Simulation summary

At the r2SCAN+U with the gap of HSE06, with independent particles level, FeRh15O24 (P1) (gap: HSE06, wavelength: 365, period: 100, width: 30, height: 150) shows a film's refractive index n at 365 nm of 4.03 and a film's extinction coefficient k at 365 nm of 1.94. According to r2SCAN, with independent particles, As1 Bi4 Si23 W12 (P4/nmm) (gap: HSE06, wavelength: 365, period: 100, width: 30, height: 200) has a film's refractive index n at 365 nm of 3.87 and a film's extinction coefficient k at 365 nm of 2.38. According to r2SCAN, with independent particles, Ga2BiSb2 (P3m1) (gap: HSE06, wavelength: 365, period: 100, width: 30, height: 150) has a film's refractive index n at 365 nm of 3.26 and a film's extinction coefficient k at 365 nm of 3.28. According to r2SCAN, with independent particles, Sr2AuSi3 (P6/mmm) (gap: HSE06, wavelength: 365, period: 100, width: 30, height: 150) has a film's refractive index n at 365 nm of 2.90 and a film's extinction coefficient k at 365 nm of 2.20.